CsRb2SbF6 (R3); PBEsol+D3; minimum optical phonon frequency ω_min at the Γ point (imaginary modes negative) 66.99 1/cm
Pd2AuIn4 (C2/m); MACE-MPA-0 (machine-learned potential); cell volume per atom 22.5 A^3/atom
As₂HfNa₂ (P3̄m1); PBEsol; cell volume per atom 22.6 A^3/atom
AgBiOSe (P4/nmm); LDA; cell volume per atom 18.0 A^3/atom
BCo (P6₃/mmc); r²SCAN; mass per unit volume 7.227 g/cc; mean distance to the closest neighbouring atom 1.962 Å; a 3.133 Å; cell parameter along the c axis 3.769 Å; average nearest-neighbor distance at the 6-coordinate Co site 2.040 Å [lab value: BCo (orthorhombic, Pnma): density = 7.25 g/cm³]
AgHg₃Mg₂ (R3̄m); PBEsol; bulk modulus 64 GPa
HgNa₂S₃SeSi (Cm); B1WC; computed band-gap energy 2.03 eV
CdCl₆NaSc (P3); PBEsol; orientationally averaged effective hole mass (harmonic average) 1.927 mₑ
CsRb3AuBr3 (Amm2); r²SCAN; cell volume per atom 43.5 A^3/atom
Mg₃O₅Zn₂ (C2/m), +1.5% biaxial strain in the (010) plane; r²SCAN; minimum optical phonon frequency ω_min at the Γ point (imaginary modes negative) 133.5 1/cm
Ni₅Ta (F4̄3m), -1.2% uniaxial strain along [111]; PBEsol; cell volume per atom 11.4 A^3/atom
C₂GeTi₄Zn (P6̄m2); HSE06; electronic DOS in a window of about ±0.2 eV centered on the Fermi energy 0.314 states/eV per atom